First-principles data

WSi₂ (space group I4/mmm), vacancy-mediated Ga diffusion, Si-substitutional, in a pair with V_Si, rich limits at Δμ_i = 0 or zero vacancy formation energy, whichever is reached first, without other compounds by DFT (r2SCAN) (remark: this method missed its lab check; may not be converged with the cell's size; diffusion in real samples may be far faster) -> activation energy of diffusion with equilibrium vacancies, W-rich 2.44 eV, activation energy of diffusion with equilibrium vacancies, Si-rich 2.91 eV